DFT results

crystal & space group & system & method & remark & mean density of states in a window of roughly ±0.4 eV centred on E_F [states/eV per atom] \\
\hline
Si7C & #215 & neutral Si-site vacancy (V_Si) (next to 1 C), 32-atom cell & PBE & - & 0.218 \\
covellite CuS & P63/mmc & Br substituting for S (4-fold site), 16.7% Br & revTPSS & doubtful & 0.547 \\
ReMoS4 & - & neutral Mo-site vacancy (V_Mo) in a sheet, 36-atom cell & PW91 & - & 0.240 \\
InGa3N2As2 & Amm2 & neutral Ga vacancy (site 1 of 2), 32-atom cell & PBE+D3(BJ) & - & 0.147 \\
Hf4CN3 & Pm-3m & Sn substituting for Hf (next to 6 N), 1 in 16 & r2SCAN & - & 0.275 \\
MgZn2-type Au2K & - & - & PBE+D3 & - & 0.245 \\
WNbSe3Te & #156 & neutral Cu interstitial (Cu_i), 24-atom cell & PBE & - & 0.390 \\
PdPtGe2 & #31 & - & r2SCAN & - & 0.267 \\
InBAsBi & R3m & - & PBE & - & 0.101 \\
MgLi11 & #187 & neutral Mg antisite on the Li site (Mg_Li) (site 1 of 6), 48-atom cell & PW91 & - & 0.444 \\
NbSiAs & #129 & - & PBE & - & 0.248 \\
PtTiSe2Te2 & #6 & P at the Se position (P_Se) (next to 1 Pt and 2 Ti), 1 in 8 & rev-vdW-DF2 & - & 0.291 \\